Formula & System & Theory & Remark & Net spin on the atom (in its Voronoi cell) [electrons] \\
\hline
Si & interstitial hydrogen, charge 0, spin 1/2, about D3d symmetry, nucleus: Si with 1 H at 1.62 Å and 3 Si at 2.32 Å, with the most spin, mean of 2 alike & PBEsol on HSE06 geometries & this charge is never the stable one; probably depends on the cell's size & 0.115 \\